Q: What does r2SCAN+rVV10 give for trigonal ZrW₂O₈ (zirconium tungstate) (P3̄m1)?
A: The single-layer electron affinity is 5.19 eV, the geometric thickness of one layer (without vdW radii) is 6.94 angstrom, the lattice strain on going from bulk to free-standing monolayer is -0.7 %, the interlayer d-spacing of the bulk is 5.42 angstrom and the shortest interlayer contact distance d_min is 3.09 angstrom.

Q: What does r²SCAN give for the (011) orthorhombic La₃B₂N₄ surface (Immm) (half a layer of La termination above N)?
A: The La surface-atom displacement along the outward normal, referenced to the slab center is -0.17 angstrom.

Task: estimate the r²SCAN result for a neutral Ca monovacancy (V_{Ca}) in orthorhombic CaO₃ (Aea2) (Ca-rich regime).
Answer: E_form 8.5 eV

Task: estimate the r2SCAN with HSE06 band edges result for Dy substituting for K (Dy_{K}) in tetragonal KBH₄ (potassium tetrahydridoborate) (P4₂/nmc) (in equilibrium with the host's decomposition products).
Answer: ΔHf (EF = E_VBM + Eg/2) 1.81 eV

Q: What does r²SCAN give for the (001) tetragonal Sc₅SiS₄ surface (I4/m) (Sc₅SiS₄ termination above Sc₅SiS₄)?
A: The direction-averaged surface stress (tensile positive) is 1.7 N/m.

Task: estimate the r2SCAN with HSE06 band edges result for tetragonal V₂ZrCaO₈ (I4̄m2).
Answer: p-type limit of EF − EV 2.57 eV and EC − EF at the n-type dopability limit 0.42 eV

Q: What does PBE0 give for the complex formed by Ca substituting for Al and Mg substituting for Al (Ca_{Al}–Mg_{Al}) in alpha-aluminum(III) oxide (R3̄c) (remark: the host may rearrange around Ca_Al–Mg_Al(+2))?
A: The Eb for (Ca_{Al}–Mg_{Al})²⁺ formed from Ca_{Al}⁺ + Mg_{Al}⁺ (positive = bound) is 0.86 eV.

Q: What does r²SCAN give for the (001) orthorhombic Y₄BaS₆ surface (Cmcm) (S termination above Y)?
A: The WF is 3.6 eV.